interstitial H in amorphous In-Al-Zn oxide (In:Al:Zn = 3:1:2), charge +1, as a hydroxyl whose O is bonded to Al at 1.89 Å, Zn at 2.03 Å, In at 2.36 Å, with the next O 1.47 Å from H by DFT (r2SCAN) (remark: a learned potential made the glass; this method's wavenumbers just missed their lab check) => harmonic O–H stretch wavenumber 2446 cm^-1, O–H bond length 1.030 angstrom, Bader atomic charge of H 0.62 e